DFT (r2SCAN) run on amorphous In-Ga-Zn-O (In:Ga:Zn = 2:1:1), O atom (bonded to 1 In, 1 Ga and 1 Zn; 2.79 Å from the defect) at an O vacancy (charge 0; the missing O was bonded to 2 Ga and 1 Zn; nearest metals Ga at 1.4 Å, Ga at 1.5 Å, Zn at 2.1 Å, Ga at 2.8 Å and Ga at 3.7 Å) (remark: not checked against measurements; a learned potential made the glass; with the core hole its sign may differ) finished: O 1s binding energy shift without final-state effects, relative to the O average in the defect-free film = 0.38 eV, initial-state ΔBE(O 1s) vs. the same atom without the defect = -0.01 eV
scalar-relativistic r2SCAN run on Ne–Ba pair (neutral atoms, isolated), lowest electronic state found, classical scattering, repulsive part of the potential, Ba projectile on a stationary Ne target, lab-frame energy (remark: not checked against measurements) finished: nuclear stopping cross-section ε_n at an incident energy of 781 eV = 624 eV Å², nuclear stopping cross-section ε_n at an incident energy of 2342 eV = 1120 eV Å², nuclear stopping cross-section ε_n at an incident energy of 7805 eV = 1870 eV Å²
r2SCAN + SOC run on RhGa3 (space group Cmcm), r2SCAN structure, axes a < c < b finished: v_F (Fermi-surface average) = 6.34 ×10⁵ m/s
B2GP-PLYP-D3(BJ)//ωB97X-D3(BJ) run on gas-phase ion-pair process e⁻ + BH2(NH2) → BH2⁺ + NH2⁻ + e⁻ (remark: not checked against measurements) finished: E_th (thermochemical, 0 K) = 13.53 eV